Computed values

formula; system; method; remark; initial-state ΔBE(O 1s) vs. defect-free crystal (single atom at r = 2.2 Å from defect center) [eV]; initial-state ΔBE(O 1s) vs. defect-free crystal (single atom at r = 2.3 Å from defect center) [eV]; initial-state O 1s core-level shift (CLS) in binding energy vs. pristine bulk, mean over 2 atoms 2.4 Å from the defect centre [eV]; initial-state ΔBE(O 1s) vs. defect-free crystal (single atom at r = 2.7 Å from defect center) [eV]; initial-state O 1s core-level shift (CLS) in binding energy vs. pristine bulk, mean over 2 atoms 2.8 Å from the defect centre [eV]; initial-state ΔBE(O 1s) vs. defect-free crystal (single atom at r = 2.9 Å from defect center) [eV]
α-aluminum oxide; vacancy-Hf pair (Va_O–Hf_Al), q = +1; r²SCAN; such values missed their lab check; 0.80; 0.71; 0.84; 0.69; 0.57; 0.51